DFT results

At the r2SCAN meta-GGA level, LiPa3O8 (I4/mmm) shows a D_calc of 9.12 g cm⁻³, a decomposition energy ΔEd (compound minus competing phases) of -32 meV atom⁻¹ and an E_coh per atom of 7.32 eV per atom.
At the r2SCAN+rVV10 level, BaLaH3O (P21/m) shows a D_calc of 5.04 g cm⁻³, a decomposition energy ΔEd (compound minus competing phases) of 35 meV atom⁻¹ and an E_coh per atom of 4.24 eV per atom.
At the r2SCAN meta-GGA level, 6H-perovskite Ba3NiRu2O9 shows a D_calc of 6.73 g cm⁻³, a decomposition energy ΔEd (compound minus competing phases) of -63 meV atom⁻¹ and an E_coh per atom of 5.34 eV per atom.
According to r2SCAN meta-GGA, Ta2Co2GeSi (I-42d) has a D_calc of 10.82 g cm⁻³, a decomposition energy ΔEd (compound minus competing phases) of 30 meV atom⁻¹ and an E_coh per atom of 6.20 eV per atom.
According to r2SCAN meta-GGA, Ti19N21 (Cm) has a D_calc of 5.07 g cm⁻³, a decomposition energy ΔEd (compound minus competing phases) of 44 meV atom⁻¹, an E_coh per atom of 6.58 eV per atom and an electronic DOS g(EF) of 0.31 per eV per atom.
According to r2SCAN meta-GGA, Co2TiSi (Fm-3m) (spin-unpolarized) has a D_calc of 7.04 g cm⁻³, an E_coh per atom of 5.22 eV per atom and an electronic DOS g(EF) of 1.32 per eV per atom.
According to r2SCAN meta-GGA, nickel monophosphide (NiP) (Cmcm) has a D_calc of 5.63 g cm⁻³, a decomposition energy ΔEd (compound minus competing phases) of 115 meV atom⁻¹, an E_coh per atom of 4.39 eV per atom and an electronic DOS g(EF) of 0.35 per eV per atom.
At the r2SCAN+rVV10 level, CdBeTe2 (P-4m2) shows a D_calc of 5.57 g cm⁻³ and an E_coh per atom of 2.99 eV per atom.
At the r2SCAN meta-GGA level, Na2ZnB2O5 (P-1) shows a D_calc of 2.95 g cm⁻³, a decomposition energy ΔEd (compound minus competing phases) of 32 meV atom⁻¹ and an E_coh per atom of 5.25 eV per atom.
At the r2SCAN meta-GGA level, Hf3H2S2 (I-4m2) shows a D_calc of 10.13 g cm⁻³, an E_coh per atom of 5.24 eV per atom and an electronic DOS g(EF) of 0.162 per eV per atom.
According to r2SCAN meta-GGA, Ti2Mo2N5 (C2/m) has a D_calc of 6.44 g cm⁻³, an E_coh per atom of 6.07 eV per atom and an electronic DOS g(EF) of 0.25 per eV per atom.
At the r2SCAN+rVV10 level, Sb3AsS4Br4 (P1) shows a D_calc of 4.61 g cm⁻³, a decomposition energy ΔEd (compound minus competing phases) of 5 meV atom⁻¹ and an E_coh per atom of 2.92 eV per atom.